compound	symmetry	system	method	remark	result
pre-reaction complex for the gas-phase abstraction reaction Al(CH3)3 + O → Al(CH2)(CH3)2 + OH	-	S = 1	ωB97X-D3(BJ)	-	entropy at 298 K and 1 bar relative to the separated reactants -99.6 J/(mol K); Al-O distance (additional bond between the two reactants) 1.76 Å; Al-O Mayer bond order (additional bond between the two reactants) 1.08; total Hirshfeld charge on the first reactant's atoms 0.30 e; net spin population on the first reactant's atoms 1.04
substitutional nitrogen impurity (N_O) in an amorphous oxide of In and Zn in the atomic ratio 1:2	-	average of 3 sites where the defect anion has 2 In and 1 Zn neighbors, Fermi level at the CBM, relative to ½N2 and ½O2	HSE06	a learned potential made the glass; not checked against measurements, and a related check on crystals missed; a single hole may be bound too weakly	formation energy (charge 0) 4.70 eV
the aqueous cleavage of the Si-C bond of Si(OH)3-CH3 (a cluster model of a low-k organosilicate) by HF2⁻	-	2 further explicit waters, etchant at 1 mol/L, associative path	LC-ωPBE-D3(BJ)/SMD//B3LYP-D4	this method missed its lab check	Gibbs energy barrier at 25 °C (largest rise from the reactants or any minimum reached first) 159.9 kJ/mol; log10 of the Eyring rate per bond in s⁻¹ (25 °C, 1 mol/L of etchant) -15.2
HfZrO4	#7	W–O complex (W_Hf–O_i), polar orthorhombic phase, Hf and Zr in alternate (001) planes, charge +1, spin 1/2, about C1 symmetry, nucleus: Zr with 8 O at 2.13 to 2.46 Å, 4.4 Å from the atom with the most spin	PBEsol on HSE06 geometries	hardly checked against measurements for such a metal; this charge is never the stable one; the isotropic part is numerically unsure by about 3 MHz; the isotropic part lacks core polarization	isotropic ⁹¹Zr hyperfine coupling a 2.88 MHz
reaction Al(CH3CH(CH2)CH3)3Cl* + Ni(tmeda)Cl* → Ni(CH3CH(CH2)CH3)(tmeda)Cl* + Al(CH3CH(CH2)CH3)2Cl* on Al-terminated Ni2Al3(10-11)	-	tmeda: tetramethylethylenediamine	rev-vdW-DF2	this method puts whole depositions too far uphill	reaction energy (each species adsorbed separately) 2.76 eV
4H-SiC	#186	Nb substituting for Si (Nb_Si), 4H polytype, charge 0, spin 1/2, on the quasi-cubic site of Si, about C1 symmetry, nucleus: Si with 4 C at 1.86 to 1.89 Å, 3.21 Å from the atom with the most spin	DD-PBE0 on HSE06 geometries	not fully relaxed; the isotropic part lacks core polarization	isotropic ²⁹Si hyperfine coupling a -54.4 MHz; axial ²⁹Si hyperfine coupling b (A∥ = a + 2b) -2.36 MHz
β-Si3N4(0001) surface with 6.0 NH2/nm² and 6.0 NH/nm²	-	reaction N-H* + Mg(EtCp)2 → N-Mg(EtCp)* + EtCpH (first ligand exchange), 1.50 nm² supercell	r²SCAN+rVV10	this method missed its lab check on barriers; includes a rearrangement after desorption	overall barrier (largest rise from any state to a later one, desorption included) 1.25 eV
one Ta atom on free-standing pristine monolayer 1H-MoS2, at 6% biaxial tension	-	most stable binding configuration	r²SCAN+rVV10	-	distance from the sheet's mid-plane 0.00 Å; Bader charge of Ta 1.66 e; Hirshfeld moment of Ta 0.20 μB; net spin moment 1 μB; shortest Ta-S distance 2.42 Å; shortest Ta-Mo distance 2.59 Å